Calculated properties

compound & space group & system & theory & remark & substitution energy [eV] \\
\hline
CsH2I & Pmmn, No. 59 & S-for-I substitution (S_I), site fraction 1/8 & WC & doubtful: it includes the strain energy of another functional's geometry & 2.81 \\
MgPbSe2 & R3m, No. 160 & Al-for-Mg substitution (Al_Mg), site fraction 1/7 & r²SCAN & - & 1.57 \\
Ca2Ta2O7 & C2/m, No. 12 & vanadium-for-Ta substitution, site fraction 1/6 & HSE06 & - & 1.57 \\
LiLa2FeO6 & R-3 & Ag substituting for Li, 1 in 4 & r²SCAN & not the ground state & 4.55 \\
IrGaAl4 & Fddd & Ru substituting for Ir, 1 in 4 & r²SCAN & - & 1.34 \\
PdGeSe3 & C2/m, No. 12 & Sb-for-Se substitution (Sb_Se) (site 1 of 3), site fraction 1/18 & r2SCAN+rVV10 & - & 1.27 \\
BaAuSn & P63/mmc, No. 194 & Bi-for-Sn substitution (Bi_Sn), site fraction 1/8 & r²SCAN & - & -0.51 \\
Ga2AsSb & P1, No. 1 & Te-for-As substitution (Te_As) (site 2 of 2), site fraction 1/8 & HSE06 & doubtful & 0.96 \\
MgIrO4 & Pnc2, No. 30 & P-for-O substitution (P_O) (next to 2 Ir and 1 Mg), site fraction 1/16 & r²SCAN & doubtful & 1.37 \\
MgPtSi & Pnma, No. 62 & Sb-for-Si substitution (Sb_Si), site fraction 1/16 & vdW-DF-cx & doubtful: it includes the strain energy of another functional's geometry & 0.87 \\
La3YPt8 & Cm, No. 8 & Hf-for-La substitution (Hf_La) (next to 4 La and 12 Pt), site fraction 1/9 & r2SCAN+SOC & doubtful: it includes the strain energy of another functional's geometry & 1.63 \\
pyrite-type GeN2 & - & C-for-N substitution (C_N), site fraction 1/16 & SCAN & doubtful: it includes the strain energy of another functional's geometry & 1.58 \\
Zr4BN2 & P21/m & P substituting for N, 1 in 8 & PBEsol & doubtful: it relaxed to a cell whose proportions differ from the given one's by over 8% & 2.22 \\
BaMn2As2 & I4/mmm & Y substituting for Ba, 1 in 5 & PET-OMat-S (machine-learned potential) & - & 0.46 \\
HfZr3Ta2N6 & Cm, No. 8 & O-for-N substitution (O_N) (next to 2 Hf, 2 Ta and 2 Zr), site fraction 1/18 & r²SCAN & - & -1.27 \\
NbSi2C3 & Cm, No. 8 & B-for-C substitution (B_C) (next to 2 Nb and 2 Si), site fraction 1/15 & TM & - & 0.61 \\